First-principles data

Formula & Space group & Case & Theory & Result \\
\hline
CoCu₂Se₃ & P321 & - & r2SCAN+rVV10 & V/N 17 A^3/atom \\
Sr₂₇Se₂₀S₆ & Fm-3m & - & r2SCANh & weight loss as selenium in the first decomposition step 38.2 % \\
Ti₃Fe₄O₁₂ & P1 & - & r2SCAN+U & ρ 4.24 g/cm³; ΔE vs. competing phases 181 meV/atom \\
Ni₂₀Co₃B₆ & Fm-3m & - & r2SCAN & shear elastic modulus 99 GPa; Young's modulus E 260 GPa \\
Pt₂K₄Rb₅C₄I₅ & C2/m & - & r2SCAN+rVV10 & V/N 37 A^3/atom \\
Fe₈ScLuB₂ & P6/mmm & - & r2SCAN & V/N 13 A^3/atom \\
Pd₂Fe & Cmcm & spin-paired calculation & r2SCAN & calculated energy gap 0.0 eV \\
Sr2YGaO5 & P21/c & - & r2SCAN+U & ρ 5.08 g/cm³ \\
Fe₃(HPO₄)(H₂PO₄)(OH)₆·6H₂O & P1 & - & r2SCAN+U+rVV10 & stabilization energy of the most stable spin configuration found, collinear or not, relative to the trial's own configuration 11.4 meV per magnetic atom; non-collinear energy gain ΔE at fixed cell and atomic positions 10.6 meV per magnetic atom; spin-spin angle θij of the nearest noncollinear pair 120 °; energy gain of noncollinear order over the lowest collinear state 11.4 meV per magnetic atom; noncoplanar energy gain ΔE vs. the lowest collinear or coplanar spin arrangement 0.0 meV per magnetic atom; energy of the FM state above the lowest magnetic order (collinear or noncollinear) 100 meV per magnetic atom \\
Co₃Mn(017) slab & Immm & - & r2SCAN & E_vac − EF 4.0 eV \\
InIrO & P-3 & - & r2SCAN & V/N 14 A^3/atom \\
MoMgO & Cm & - & r2SCAN & V/N 11 A^3/atom \\